Simulation summary

| formula | space group | case | theory | remark | wavenumber of the lowest-lying optical phonon at the Brillouin zone centre (negative if imaginary) [cm^-1] |
|---|---|---|---|---|---|
| ZrSn3S3Se5 | Pm | - | PET-OMat-S+D3(BJ) (machine-learned potential) | - | 26.28 |
| Li2O | Fm-3m | - | PBE+D3 | - | 469.3 |
| CuAu-type NaBi | - | under 1.5 GPa pressure | PBE | - | 116.1 |
| L12-ordered Au3Cu | - | uniaxial strain ε = +2% along [001] | PET-OMAD-S (machine-learned potential) | - | 81.24 |
| ordered Mg0.5Zn0.5O | P4/mmm | - | PET-OMAD-S (machine-learned potential) | - | 193.9 |
| In4As3P | P-43m | - | PBEsol | doubtful | 51.05 |
| WZrS4 | P-6m2 | - | PBE+D3(BJ) | - | 24.88 |
| SnS | - | ultrathin sheet, both in-plane lattice constants changed by -1.5% | LDA | - | 38.44 |
| MoP | P-6m2 | under 2.5 GPa pressure | PBEsol | - | 417.3 |
| TaNb2C3 | Immm | - | PET-OMat-S (machine-learned potential) | - | 118.0 |
| Zn2PI | P-6m2 | under 0.5 GPa pressure | revPBE | - | 35.70 |
| Ba2OI2 | Ibam | - | r2SCAN | - | 47.67 |